[DFT (PBEsol)] orthorhombic potassium telluride (KTe) [Pbam], -2.4% biaxial strain in the (001) plane: strain energy = 4.295 meV atom⁻¹, mean in-plane stress σ∥ (positive = tensile) = -0.874 GPa
[PET-MAD-S 1.6+D3(BJ) (machine-learned potential)] monoclinic ZnAsS3 [C2/m], +0.5% biaxial strain in the (001) plane: strain energy = 0.474 meV atom⁻¹, mean in-plane stress σ∥ (positive = tensile) = 0.729 GPa
[GFN1-xTB (tight binding)] In2Al2P3As [R3m], +2% uniaxial strain along [0001]: strain energy = 2.501 meV atom⁻¹, σ (uniaxial, tension positive) = 1.755 GPa
[optB88-vdW] tetragonal InGa2P2As [I-4m2], +2.4% biaxial strain in the (001) plane: strain energy = 8.170 meV atom⁻¹, mean in-plane stress σ∥ (positive = tensile) = 2.268 GPa
[PET-MAD-S 1.6 (machine-learned potential)] tetragonal Zn4SeS2Te [I-4], -2% biaxial strain in the (100) plane: strain energy = 4.357 meV atom⁻¹, mean in-plane stress σ∥ (positive = tensile) = -1.645 GPa
[DFT (r2SCAN)] orthorhombic strontium tin oxide (Sr2SnO4) [Cmce], -1% biaxial strain in the (100) plane: strain energy = 2.335 meV atom⁻¹, mean in-plane stress σ∥ (positive = tensile) = -2.569 GPa
[DFT (r2SCAN)] AgZn2GaSe4 [I-42m], +1.2% uniaxial strain along [110]: strain energy = 0.708 meV atom⁻¹, σ (uniaxial, tension positive) = 0.792 GPa
[MACE-MPA-0+D3(BJ) (machine-learned potential)] monoclinic titanium zirconium tin sulfide (TiZrSnS6) [Cm], +0.8% biaxial strain in the (001) plane: strain energy = 0.880 meV atom⁻¹, mean in-plane stress σ∥ (positive = tensile) = 0.817 GPa
[MACE-MPA-0 (machine-learned potential)] In3AlNP3 [Cm], +3.6% shear strain between [001] and [010]: strain energy = 2.587 meV atom⁻¹, shear stress σs = 1.101 GPa
[SevenNet-l3i5+D3(BJ) (machine-learned potential)] Ruddlesden-Popper Ba2ZrO4, -1.5% biaxial strain in the (001) plane: strain energy = 5.707 meV atom⁻¹, mean in-plane stress σ∥ (positive = tensile) = -3.660 GPa
[DFT (r2SCAN)] Ca2VAsO7 [Cm], +1% uniaxial strain along [100]: strain energy = 0.487 meV atom⁻¹, σ (uniaxial, tension positive) = 1.084 GPa
[DFT (LDA)] trigonal calcium cadmium copper arsenide (Ca3Cd2Cu2As4) [P-3m1], -0.75% biaxial strain in the (11-20) plane: strain energy = 0.973 meV atom⁻¹, mean in-plane stress σ∥ (positive = tensile) = -1.024 GPa
[N12] trigonal HgZn3Se2Te2 [P3m1], +1.5% uniaxial strain along [11-20]: strain energy = 0.761 meV atom⁻¹, σ (uniaxial, tension positive) = 0.757 GPa
[PET-OMat-S (machine-learned potential)] tetragonal strontium silver sulfide (SrAg2S2) [I41/amd], -2% uniaxial strain along [110]: strain energy = 0.941 meV atom⁻¹, σ (uniaxial, tension positive) = -0.633 GPa
[rigid-ion Morse (force field)] TiO2(B), +2.25% shear strain between [001] and [010] (remark: doubtful: it relaxed to a cell whose proportions differ from the given one's by over 8%): strain energy = 1.711 meV atom⁻¹, shear stress σs = 1.969 GPa
[vdW-DF3-opt2] orthorhombic LiSb3O4Cl2 [Amm2], +2% biaxial strain in the (100) plane: strain energy = 5.133 meV atom⁻¹, mean in-plane stress σ∥ (positive = tensile) = 2.499 GPa
[PET-OMat-S (machine-learned potential)] orthorhombic lithium tantalum niobium oxide (Li2TaNbO6) [Amm2], +1% biaxial strain in the (001) plane, other dimensions held: strain energy = 1.729 meV atom⁻¹, mean in-plane stress σ∥ (positive = tensile) = 1.888 GPa
[MACE-MPA-0 (machine-learned potential)] hexagonal TiAg3 intermetallic [P63/mmc], -1% biaxial strain in the (0001) plane: strain energy = 1.851 meV atom⁻¹, mean in-plane stress σ∥ (positive = tensile) = -1.748 GPa
[DFT (LDA)] cadmium telluride (CdTe), +3% uniaxial strain along [001], other dimensions held: strain energy = 5.530 meV atom⁻¹, σ (uniaxial, tension positive) = 1.740 GPa
[r2SCAN+D3(BJ)] hexagonal YHBr2 [P63/mmc], +2.4% biaxial strain in the (0001) plane, other dimensions held: strain energy = 9.482 meV atom⁻¹, mean in-plane stress σ∥ (positive = tensile) = 2.711 GPa
[MACE-MPA-0 (machine-learned potential)] ScMoN3 [Ama2], +4.5% biaxial strain in the (100) plane: strain energy = 19.64 meV atom⁻¹, mean in-plane stress σ∥ (positive = tensile) = 4.403 GPa
[r2SCAN+D3(BJ)] monoclinic magnesium lead iodide (MgPb2I6) [C2/m], +3% uniaxial strain along [010], other dimensions held: strain energy = 3.404 meV atom⁻¹, σ (uniaxial, tension positive) = 0.863 GPa
[r2SCAN+D3(BJ)] trigonal TeP2O6F2 [P-3], -1% biaxial strain in the (0001) plane: strain energy = 0.448 meV atom⁻¹, mean in-plane stress σ∥ (positive = tensile) = -0.513 GPa
[AM05] B1 AlN, -1.2% biaxial strain in the (001) plane: strain energy = 4.021 meV atom⁻¹, mean in-plane stress σ∥ (positive = tensile) = -6.516 GPa
[TM] tetragonal ordered Mg0.5Zn0.5Te [P-4m2], -1.2% uniaxial strain along [001]: strain energy = -0.202 meV atom⁻¹, σ (uniaxial, tension positive) = -0.401 GPa
[DFT (r2SCAN)] wurtzite-stannite Ag2ZnSiS4, -2% biaxial strain in the (001) plane: strain energy = 5.765 meV atom⁻¹, mean in-plane stress σ∥ (positive = tensile) = -2.248 GPa
[rVV10] monoclinic Ca3Tl3SeS2Cl3 [Cm], +2% uniaxial strain along [100], other dimensions held: strain energy = 1.805 meV atom⁻¹, σ (uniaxial, tension positive) = 0.999 GPa
[MACE-MPA-0 (machine-learned potential)] monoclinic cesium aluminum sulfide (CsAlS2) [C2/c], +2.4% uniaxial strain along [010], other dimensions held: strain energy = 1.136 meV atom⁻¹, σ (uniaxial, tension positive) = 0.463 GPa
[BEEF-vdW] Rh3Zn2Sb [P-3m1], +3% uniaxial strain along [11-20] (remark: doubtful): strain energy = 5.790 meV atom⁻¹
[DFT (PBEsol)] trigonal Zn2Hg4Se5Te [P3m1], +1% biaxial strain in the (10-10) plane: strain energy = 1.173 meV atom⁻¹, mean in-plane stress σ∥ (positive = tensile) = 0.718 GPa
[PET-MAD-S 1.6 (machine-learned potential)] YRh2NiB [P4/mmm], -1% uniaxial strain along [100]: strain energy = 1.032 meV atom⁻¹, σ (uniaxial, tension positive) = -2.438 GPa
[CHGNet 0.3.0 (machine-learned potential)] fluorite-type CoSi2 [Fm-3m], +3% biaxial strain in the (110) plane, other dimensions held: strain energy = 23.91 meV atom⁻¹, mean in-plane stress σ∥ (positive = tensile) = 8.901 GPa